gaseous CoCl2Br, name: bromodichlorocobalt by ωB97M-V without VV10//ωB97X-D3(BJ) (remark: not checked against measurements) => static isotropic electronic polarizability α_iso 13.4 Å^3
ZnO, C incorporated on the O sublattice (CO), charge -1, spin 1/2, about C1 symmetry, nucleus: O with 4 Zn at 1.96 to 2.04 Å, 3.19 Å from the atom with the most spin by r²SCAN on HSE06 geometries => ¹⁷O nuclear quadrupole coupling e²Qq/h -0.21 MHz, site spin magnetisation (Voronoi-cell integration) 0.040 electrons
TeF2 + O channel of gas-phase TeOF2 dissociation by PBE0-D3(BJ)//ωB97X-D3(BJ) (remark: not checked against measurements) => 0 K bond dissociation energy 4.26 eV
β-Si3N4(0001) functionalized with NH2 at 6.0/nm² and NH at 6.0/nm², band of the Si-N stretch of NH2 bonded to Si (mixed with the motion of the slab's own bonds; one mode per cell) at the reacting site before the step N-H* + SiMe3Cl → N-SiMe3* + HCl, computational cell 1.5 nm² in area by rev-vdW-DF2 (remark: not checked against measurements) => out-of-plane IR intensity per cell 20 km/mol
Al adatom on free-standing graphene with a divacancy having 4 edge C atoms substituted by O, at its adsorption site by r²SCAN+rVV10 (remark: the spin state depends on the k-mesh) => Hirshfeld moment on Al 0.00 Bohr magnetons, net magnetic moment (spin) 0 Bohr magnetons
reaction RhCp(CO)2* → Rh(cyclo[CCHCHCHCH])(CO)2* + H* on Rh(111) precovered with 10.2 O per nm², slab area 1.57 × 10⁻¹⁴ cm² per cell by harmonic transition-state theory on r²SCAN+rVV10//rev-vdW-DF2 (remark: the same calculation in rev-vdW-DF2 missed its lab check on clean surfaces' barriers; the slab's lower magnetic state isn't used; may be too fast, as any rise to the separated fragments isn't counted) => 200 °C forward rate constant, log10(k/s⁻¹) -1.9, 300 °C forward rate constant, log10(k/s⁻¹) 0.7, 400 °C forward rate constant, log10(k/s⁻¹) 2.5, log10 of the reactive sticking coefficient at 300 °C, neglecting site blocking by the layer 0.0
Al(111) with 8.2×10¹⁴ cm⁻² H adsorbed on the terrace, etch step *AlH2 + *H → AlH3(g) (the Al is an adatom, and takes H from the terrace), periodic surface cell, 1.10 nm² in area by rev-vdW-DF2//r²SCAN+rVV10 (remark: not checked against measurements; a higher saddle may lie on the way; other bonds change too) => E_act -0.17 eV, reverse reaction barrier with the products still adsorbed 0.19 eV, overall barrier including desorption (largest rise from any state to a later one) 0.86 eV
hydrolysis of the B–N bond in the SiBN cluster model B(OH)2-NHSiH3 by H2O in aqueous solution, extra explicit H2O: 3, medium: pure water, mechanism: associative by DLPNO-CCSD(T)/CBS//B3LYP-D4 plus ωB97M-V/SMD solvation (remark: this method missed its lab check) => ΔG‡(25 °C, largest rise from reactants or any earlier minimum) 96.1 kJ/mol, log₁₀(k_TST/s⁻¹) per bond (pure H₂O, 25 °C) -4.0
electron-impact ion-pair formation from gas-phase Si(SH)4 yielding Si(SH)3⁺ and SH⁻ by B2GP-PLYP-D3(BJ)//ωB97X-D3(BJ) (remark: not checked against measurements) => thermochemical threshold at 0 K 8.10 eV
gas-phase dissociative electron attachment e⁻ + GaCl(NEt2) → GaCl + NEt2⁻ by r²SCAN-D4//ωB97X-D3(BJ) (remark: not checked against measurements) => thermochemical threshold at 0 K 0.23 eV
amorphous indium gallium zinc oxide with an atomic ratio of In:Ga:Zn = 2:1:2, In atom (bonded to 5 O; 3.20 Å from the defect) at interstitial H (charge -1; as H on metal; nearest metals Zn at 1.7 Å, Zn at 1.7 Å, In at 2.7 Å, In at 3.2 Å and Zn at 3.4 Å) by r²SCAN (remark: such values missed their lab check, which had only other elements; a learned potential made the glass; usually not the lowest form at this charge) => ¹¹⁵In quadrupolar coupling constant C_Q -149 MHz, asymmetry parameter η of the electric field gradient tensor 0.28
gaseous SiMe2, name: dimethylsilicon by ωB97M-V//ωB97X-D3(BJ) => Si 3p character of the vertically ionized orbital 49 %, Si 3s character of the vertically ionized orbital 24 %, C 2p character of the vertically ionized orbital 14 %, H 1s character of the vertically ionized orbital 7 %, r.m.s. radius of the orbital that loses an electron on vertical ionisation 1.7 Å